{"formula": "lithium niobate-type magnesium titanium trioxide", "xc": "DFT-HSE06", "lattice constant a [Å]": 5.060, "lattice constant c [Å]": 13.70, "density [g/cm³]": 3.942, "mean distance to the nearest neighbour [Å]": 1.882, "shortest distance between two atoms [Å]": 1.841, "experiment": "a = 5.077, c = 13.716 Å (LiNbO3-type, quenched from 21 GPa and 1600 °C, measured at ambient pressure, powder X-ray diffraction); MgTiO3 (geikielite, R-3): density = 4.05 g/cm³ (natural mineral, specific gravity)"}
{"formula": "Co₈FeNi₃(101̄0) surface", "sg": "P3̄1m", "case": "11.1 Å thick film", "xc": "DFT-r2SCAN", "work function [eV]": 4.48}
{"formula": "CaCl₄Cs₂", "sg": "I4/mmm", "xc": "LAK", "remark": "doubtful: it includes the strain energy of another functional's geometry", "formation energy [eV/atom]": -2.58}
{"formula": "hexagonal niobium diboride", "case": "Cᵢ⁰ defect, cell size N_atoms = 24", "xc": "DFT-PBEsol", "density of states within about 0.4 eV of the Fermi level [states/eV per atom]": 0.292}
{"formula": "CoFePt₂", "sg": "Cm", "xc": "SevenNet-l3i5 (machine-learned potential)", "shear modulus (Hill average) [GPa]": 70.09, "Young's modulus (Hill average) [GPa]": 193.3, "Poisson's ratio (Hill average)": 0.379, "longitudinal speed of sound in a polycrystal [km/s]": 4.813, "transverse speed of sound in a polycrystal [km/s]": 2.124, "elastic Debye temperature [K]": 299.8}
{"formula": "InSr₄Zn", "sg": "P4/mmm", "xc": "DFT-HSE06", "computed band gap [eV]": 0.00}
{"formula": "ClCs₃F₂", "sg": "P3̄m1", "xc": "DFT-HSE06", "lattice constant a [Å]": 4.482, "lattice constant c [Å]": 11.16, "density [g/cm³]": 4.036, "mean distance to the nearest neighbour [Å]": 3.137, "shortest distance between two atoms [Å]": 3.080}
{"formula": "GeSc₂Se₄", "sg": "I4₁/amd", "xc": "DFT-r2SCAN", "lattice constant a [Å]": 7.992, "lattice constant c [Å]": 11.31}
{"formula": "InIr₂Sc", "sg": "P4/mmm", "case": "V_Sc⁰ defect, cell size N_atoms = 32", "xc": "MVS", "density of states within about 0.4 eV of the Fermi level [states/eV per atom]": 0.345}
{"formula": "W5Ag3", "sg": "Immm", "case": "(100) surface, 8.3 Å film", "xc": "PET-OMat-S (machine-learned potential)", "surface energy [J/m2]": 2.36}
{"formula": "Al₃B₂N₄P", "sg": "Imm2", "xc": "DFT-PBEsol", "volume [Å³/atom]": 9.7}
{"formula": "Ti3Ni3GeSi2", "case": "(10-10) film, about 10 Å thick (on the ordered crystal's own axes), with Sn for the outermost Si", "xc": "DFT-HSE06", "computed band gap [eV]": 0.00}
{"formula": "Ag₃Al₂Au₈", "sg": "Cmmm", "case": "Si_Al defect, substitution level 1/4", "xc": "DFT-PBEsol", "density of states within about 0.4 eV of the Fermi level [states/eV per atom]": 0.312}
{"formula": "Sr2ZnO2I2", "case": "sheet", "xc": "DFT-HSE06", "computed widest gap near the Fermi level [eV]": 3.179, "computed gap between filled and empty levels [eV]": 3.179}
{"formula": "FeTa₅(110) surface", "sg": "P4/mmm", "case": "6.7 Å thick film", "xc": "SevenNet-l3i5 (machine-learned potential)", "surface energy [J/m2]": 1.90}
{"formula": "AuCuGa₂La(110) surface", "sg": "P4/nmm", "case": "6.5 Å thick film", "xc": "DFT-PBEsol", "work function [eV]": 3.85}